GGA-PBEsol predicts that a 2D sheet of zirconium(IV) selenide has an average two-dimensional elastic modulus E2D of 64.67 N/m.